DFT results

Q: What does Boltzmann equation in r²SCAN give for ordered Mg0.5Cd0.5O (space group R-3m, no. 166)?
A: The off-diagonal share of κ_lat at 300 K with the r2SCAN meta-GGA is 3.80 %, the κ_ph anisotropy ratio (max/min, 300 K, r2SCAN-BTE) is 1.12, the smallest eigenvalue of the κ_L tensor at 300 K (r2SCAN-BTE) is 8.11 W/(m K), the mean relative phonon linewidth at 300 K (r2SCAN) is 2.5 % and the r2SCAN BTE lattice thermal conductivity at 300 K, averaged over x, y and z is 8.74 W/(m K).

Task: estimate the Boltzmann equation in r²SCAN result for Y2MnFeO6 (space group P21/c, no. 14).
Answer: off-diagonal share of κ_lat at 300 K with the r2SCAN meta-GGA 16.38 % and mean relative phonon linewidth at 300 K (r2SCAN) 3.1 %

Task: estimate the Boltzmann equation in r²SCAN result for Zn3InGaO6 (space group R3m, no. 160).
Answer: off-diagonal share of κ_lat at 300 K with the r2SCAN meta-GGA 1.02 %, κ_ph anisotropy ratio (max/min, 300 K, r2SCAN-BTE) 1.95, smallest eigenvalue of the κ_L tensor at 300 K (r2SCAN-BTE) 14.24 W/(m K), mean relative phonon linewidth at 300 K (r2SCAN) 1.2 % and r2SCAN BTE lattice thermal conductivity at 300 K, averaged over x, y and z 23.26 W/(m K)

Q: What does Boltzmann equation in r²SCAN give for Cu2In2SeS3 (space group C2)?
A: The off-diagonal share of κ_lat at 300 K with the r2SCAN meta-GGA is 1.56 %, the κ_ph anisotropy ratio (max/min, 300 K, r2SCAN-BTE) is 1.20, the smallest eigenvalue of the κ_L tensor at 300 K (r2SCAN-BTE) is 6.27 W/(m K), the mean relative phonon linewidth at 300 K (r2SCAN) is 2.8 % and the r2SCAN BTE lattice thermal conductivity at 300 K, averaged over x, y and z is 6.85 W/(m K).

Q: What does Boltzmann equation in r²SCAN give for TlPt2S3 (space group P-3m1)?
A: The off-diagonal share of κ_lat at 300 K with the r2SCAN meta-GGA is 6.64 %, the κ_ph anisotropy ratio (max/min, 300 K, r2SCAN-BTE) is 8.77, the smallest eigenvalue of the κ_L tensor at 300 K (r2SCAN-BTE) is 0.36 W/(m K), the mean relative phonon linewidth at 300 K (r2SCAN) is 1.6 % and the r2SCAN BTE lattice thermal conductivity at 300 K, averaged over x, y and z is 2.19 W/(m K).

Q: What does Boltzmann equation in r²SCAN give for SrB2O4 (space group Pbcn, no. 60)?
A: The off-diagonal share of κ_lat at 300 K with the r2SCAN meta-GGA is 6.91 %, the κ_ph anisotropy ratio (max/min, 300 K, r2SCAN-BTE) is 4.20, the smallest eigenvalue of the κ_L tensor at 300 K (r2SCAN-BTE) is 2.19 W/(m K), the mean relative phonon linewidth at 300 K (r2SCAN) is 4.2 % and the r2SCAN BTE lattice thermal conductivity at 300 K, averaged over x, y and z is 4.55 W/(m K).

Q: What does Boltzmann equation in r²SCAN give for Ag2BeSnTe4 (space group I-42m)?
A: The off-diagonal share of κ_lat at 300 K with the r2SCAN meta-GGA is 3.67 % and the mean relative phonon linewidth at 300 K (r2SCAN) is 2.8 %.

Task: estimate the Boltzmann equation in r²SCAN result for Ba3SrMg2Si4O14 (space group Cm, no. 8).
Answer: off-diagonal share of κ_lat at 300 K with the r2SCAN meta-GGA 17.22 %, κ_ph anisotropy ratio (max/min, 300 K, r2SCAN-BTE) 1.44, smallest eigenvalue of the κ_L tensor at 300 K (r2SCAN-BTE) 2.14 W/(m K), mean relative phonon linewidth at 300 K (r2SCAN) 2.3 % and r2SCAN BTE lattice thermal conductivity at 300 K, averaged over x, y and z 2.72 W/(m K)